Computed values

gas-phase reaction MoO2(acac)2 + C6H5OH → MoO(OC6H5)(acac)2(OH), second reactant: a molecular model of a phenolic hydroxyl; surface modeled: an oxidised carbon mask, or a resist; acac: acetylacetonate by transition-state theory with Eckart tunneling on PBE0-D3(BJ)//ωB97X-D3(BJ) (remark: not checked against measurements) → log₁₀ of the second-order rate constant (cm³ molecule⁻¹ s⁻¹) in the infinite-pressure limit at 100 °C -28.5, log₁₀ of the second-order rate constant (cm³ molecule⁻¹ s⁻¹) in the infinite-pressure limit at 200 °C -26.2, log₁₀ of the second-order rate constant (cm³ molecule⁻¹ s⁻¹) in the infinite-pressure limit at 300 °C -24.6, log₁₀ of the second-order rate constant (cm³ molecule⁻¹ s⁻¹) in the infinite-pressure limit at 400 °C -23.4
gold (space group Fm-3m), tellurium on a gold site at a coherent twin boundary (CTB) on (111) by r2SCAN (VASP) (remark: this method missed its lab check) → change in fault energy per 1% of sites, estimated for a dilute random solid solution -2.3 mJ/m²
one W atom on free-standing monolayer 1H-MoS2 with Nb in place of one Mo by RPBE on r2SCAN+rVV10 geometries (remark: the same calculation in r2SCAN+rVV10 missed its lab check; the path crosses beside the opening) → transition-state energy for penetration relative to the free atom -0.78 eV, energy relative to an adatom on the pristine sheet at the transition state for passing through 0.53 eV
amorphous InGaZnO_x (In/Ga/Zn molar ratio 1/3/6), Zn atom (bonded to 4 O; 3.33 Å from the defect) at an O vacancy (charge +2; the missing O was bonded to 2 Ga and 1 Zn; nearest metals Ga at 1.6 Å, Ga at 2.0 Å, Zn at 2.4 Å, Ga at 3.3 Å and Zn at 3.3 Å) by r2SCAN meta-GGA (remark: such values missed their lab check; a learned potential made the glass; includes a lasting rearrangement of the glass) → C_Q (e²qQ/h) of ⁶⁷Zn 38.7 MHz, quadrupole asymmetry parameter η 0.83
β-gallium(III) oxide, lithium–chlorine defect pair (Li<sub>Ga</sub>–Cl<sub>O</sub>), charge 0, spin 1/2, on the Ga site with 4 O at a mean 1.84 Å and the O site with 3 Ga at a mean 1.91 Å, about C1 symmetry, nucleus: Li with 3 O at 1.78 to 1.88 Å and 1 Cl at 2.27 Å, part of the defect, 1.88 Å from the atom with the most spin by r2SCAN on HSE06 geometries → isotropic hyperfine constant a(⁷Li) -3.52 MHz, ⁷Li dipolar hyperfine coupling T (A∥ = a<sub>iso</sub> + 2T) 2.66 MHz, N↑ − N↓ in the atom's Voronoi cell -0.005 electrons
RhSi (space group Pnma), dissolved Zn, rich limits set by the pure elements or spontaneous vacancies, ignoring other compounds by r2SCAN meta-GGA (remark: this method missed its lab check) → equilibrium E<sub>a</sub> for Si-vacancy-assisted diffusion from the ground-state site, Rh-rich 1.99 eV, Si-rich equilibrium activation enthalpy of diffusion via V_Si, with its most stable site as the zero of energy 4.72 eV
F⁻ attack on a GeH(SiH<sub>3</sub>)<sub>2</sub>-OH cluster representing SiGe with Ge–O bond rupture in aqueous medium, 3 extra explicit H2O, [etchant] = 1 M, associative pathway by r2SCAN-D4/SMD//B3LYP-D4 (remark: this method missed its lab check; the change with temperature is unreliable; rough, as its top isn't a saddle) → lg(k/s⁻¹) per bond from Eyring theory at 80 °C and c(etchant) = 1 mol/L -0.9
Ru(CO)<sub>5</sub> adsorbed on aluminum-terminated RuAl(100) after deposition of 14.9 at./nm² of aluminum, A = 1.61 nm² by rev-vdW-DF2 (remark: this method missed its lab check on clean surfaces; an adsorbed state may be short-lived; the layer is metastable) → E<sub>ad</sub> (negative = bound) -2.40 eV, adsorption energy penalty vs. the clean surface (positive = weaker binding) -0.22 eV
GaAs (space group F-43m), ordered alloy with B on 1 of 8 Ga sites, neutral Ga7BAs8 cell of symmetry F-43m, in tension along [111], other stresses relaxed by RPBE (remark: the structure may change to another form before the highest stress) → σ<sub>true</sub> (tension, ε = 17.3%) 7.97 GPa, σ<sub>true</sub> (tension, ε = 18.8%) 7.89 GPa, σ<sub>true</sub> (tension, ε = 21.2%) 7.40 GPa
low-density amorphous structure of InGaZnO<sub>4</sub> at 5.24 grams per cubic centimetre, In atom (bonded to 5 O; 3.31 Å from the defect) at an O vacancy with one H 2.5 Å away (charge -1; as H on metal; the missing O was bonded to 1 In and 2 Zn; the metals nearest to the vacant site are Zn at 1.2 Å, In at 1.9 Å, Zn at 2.8 Å, Ga at 3.1 Å and Ga at 3.4 Å) by HSE06 on r2SCAN geometries (remark: such values missed their lab check, which had only other elements; a learned potential made the glass; metals trap two of the electrons, and in HSE06 such forms are almost never as stable as charge +1) → C_Q (e²qQ/h) of ¹¹⁵In 44 MHz
SiF<sub>3</sub>-H Si-H oxidation by H<sub>2</sub>O<sub>2</sub> with HCl, aqueous, nonconcerted oxidation, 3 additional explicit H₂O, 1 M preformed etchant complex by ωB97M-V/SMD//B3LYP-D4 (remark: this method missed its lab check) → gas-phase electronic contribution to the activation free energy at 25 °C 110.4 kJ mol⁻¹, continuum solvation correction ΔΔG_solv to the free-energy barrier at 25 °C -63.8 kJ mol⁻¹, ΔZPE term of the free-energy barrier ΔG‡ at 25 °C -0.5 kJ mol⁻¹, thermal contribution to the activation enthalpy (excluding zero-point energy) at 25 °C -0.2 kJ mol⁻¹, entropic contribution (−TΔS‡) to the Gibbs free energy of activation at 25 °C 50.1 kJ mol⁻¹
third transition state in the aqueous cleavage of the B-N bond of B(NH2)2-NHB(NH2)2 (a cluster model of boron nitride) by water (helped by H3PO4), 3 further explicit waters, etchant at 1 mol/L, associative path; at this point: H transfer by B3LYP-D4/C-PCM → B-N bond distance (bond to the leaving group) 1.538 Å, imag. freq. (abs. value) 1040 cm^-1
V-doped 2H-WS<sub>2</sub> (P63/mmc) with 3.12% of W sites substituted (5.7×10²⁰ cm⁻³), layered bulk, neutral dopants in a periodic supercell, undoped r2SCAN+rVV10 lattice parameters, without SOC by LAK on r2SCAN+rVV10 geometries (remark: not checked against measurements) → no. of itinerant holes per dopant atom 1
low-cristobalite SiO<sub>2</sub>(101) (single-silanol coverage: 4.9 nm⁻²), band of the O-H stretch of weakly hydrogen-bonded OH bonded to Si (the higher in wavenumber of 2 such; 2 modes per cell) at the reacting site after the step O-H* + HfCp2Me2 → O-Hf(C5H5)2Me* + CH4, simulation cell of 1.6 nm² by rev-vdW-DF2 (remark: the product may have lower forms) → mean bond length ⟨r⟩ of the stretching bonds 0.978 Å
gallium nitride, iridium on the gallium site, charge 0, spin 1, about Cs symmetry, nucleus: Ir with 4 N at 2.02 to 2.13 Å, part of the defect and with the most spin by r2SCAN on HSE06 geometries (remark: transition-metal guests' couplings missed their lab check; the orbital term is left out, and may be large; the isotropic part lacks core polarization; in a test radical the isotropic part was over 25% off the all-electron value) → anisotropic ¹⁹³Ir hyperfine constant b (A∥ = a + 2b) -14.7 MHz
HfO2 (space group Pca21), C on O's site, charge +3, at a 4-fold site of O, C1 symmetry, atom: the defect's C, with 2 O and 3 Hf as neighbours by r2SCAN meta-GGA → on-site force constant along the stiffest axis (all other atoms fixed) 33.1 eV/Å², second-largest eigenvalue of the single-atom Hessian (all other atoms frozen) 29.3 eV/Å², on-site force constant along the softest direction (all other atoms fixed) 11.1 eV/Å²
gaseous BF3(SMe2), name: (dimethyl sulfide)trifluoroboron by G0W0@ωB97X-D3(BJ)//ωB97X-D3(BJ) → binding energy of occupied level 1 counted down from the HOMO, degenerate levels counted once 10.8 eV, binding energy of occupied level 2 counted down from the HOMO, degenerate levels counted once 12.6 eV, binding energy of occupied level 3 counted down from the HOMO, degenerate levels counted once 14.0 eV, binding energy of occupied level 4 counted down from the HOMO, degenerate levels counted once 14.3 eV, binding energy of occupied level 5 counted down from the HOMO, degenerate levels counted once 14.6 eV, binding energy of occupied level 6 counted down from the HOMO, degenerate levels counted once 15.2 eV
amorphous InGaZnO_x (In/Ga/Zn molar ratio 1/2/1), Zn atom (neighbours O at 1.85, 1.90 and 2.00 Å; nearest metal Zn at 2.82 Å; 2.08 Å from the defect) at an O vacancy (charge +2; the missing O was bonded to 2 Ga and 1 Zn; nearest metals Zn at 2.1 Å, Ga at 2.3 Å, Ga at 2.9 Å, Ga at 3.0 Å and Zn at 3.7 Å) by r2SCAN meta-GGA (remark: such values missed their lab check; a learned potential made the glass; the sign means little, as η is near 1) → C_Q (e²qQ/h) of ⁶⁷Zn 43.1 MHz, quadrupole asymmetry parameter η 0.85
GaAs (F-43m) at a substitutional Pb doping level of 3.4×10²⁰ cm⁻³ (Ga-site dopant fraction x = 1.56%), periodic dopants in the neutral charge state, lattice vectors of the r2SCAN-relaxed undoped host, spin-orbit effects omitted by r2SCAN meta-GGA (remark: not checked against measurements; its carriers are neither clearly free nor bound) → shift of the valence band maximum on doping, referenced to the host atomic cores -0.006 eV, VBM spectral weight 99 %, atom-projected weight of Pb at the valence band edge E<sub>V</sub> 0.6 %
In vacancy close to the interface between Al<sub>2</sub>O<sub>3</sub> and the In-terminated InP(001) surface, 9.4 Å into the InP from interface 2, the lower cation-terminated (001) face of InP against Al2O3, at a site bonded to 4 P by HSE06 hybrid DFT (remark: one site in one model) → net spin magnetic moment in charge state -2 1 Bohr magnetons, d(P–P), shortest across the vacancy in the -2 charge state 3.67 Å, largest Hirshfeld atomic magnetic moment, on P, in charge state -2 0.66 Bohr magnetons
amorphous InGaZnO_x (In/Ga/Zn molar ratio 5/1/6), O atom (bonded to 1 In, 1 Ga and 1 Zn; 1.92 Å from the defect) at interstitial H (charge +1; as a hydroxyl; nearest metals Zn at 2.4 Å, Ga at 2.5 Å, In at 2.7 Å, In at 2.7 Å and In at 3.0 Å) by LAK on r2SCAN geometries (remark: such values missed their lab check; a learned potential made the glass; includes a lasting rearrangement of the glass; the sign means little, as η is near 1) → ¹⁷O quadrupole coupling constant (C_Q) 3.14 MHz
Si(100)-(2×1):H, one H per surface dimer atom, reaction Si-H* + SbCl3 → Si-SbCl2* + HCl (ligand exchange on a hydrogen-ended surface), surface supercell of 1.18 nm² by ωB97M-V//r2SCAN+rVV10 (remark: not checked against measurements; a lower path may exist) → surface reaction barrier from the adsorbed reactant, E<sub>act</sub> 2.31 eV, apparent activation energy (TS relative to the separated reactants) 1.81 eV, ΔE‡_rev (adsorbed products) 1.89 eV, ΔE‡_overall, largest rise from any state to a subsequent one, desorption step included 2.31 eV
4H-SiC (space group P63mc), Mg on Si's site next to interstitial F, on the hexagonal site of Si, net spin 1 μB at charge -2 and 0 μB at charge -3 by HISS (remark: one charge is never the lowest (negative U); the pair isn't bound at some charges; from an extrapolated curve; such barriers missed their lab check, and real ones can be far lower) → classical hole-capture energy barrier from the crossing of the configuration-coordinate curves, initial charge -3 1.73 eV
gaseous WF4Cl2, name: dichlorotetrafluorotungsten by G0W0@ωB97X-D3(BJ)//ωB97X-D3(BJ) (remark: not checked against measurements) → binding energy of occupied level 7 counted down from the HOMO, degenerate levels counted once 16.5 eV, binding energy of occupied level 8 counted down from the HOMO, degenerate levels counted once 16.5 eV, binding energy of occupied level 9 counted down from the HOMO, degenerate levels counted once 17.4 eV, binding energy of occupied level 10 counted down from the HOMO, degenerate levels counted once 18.4 eV, binding energy of occupied level 11 counted down from the HOMO, degenerate levels counted once 18.6 eV, binding energy of occupied level 12 counted down from the HOMO, degenerate levels counted once 19.2 eV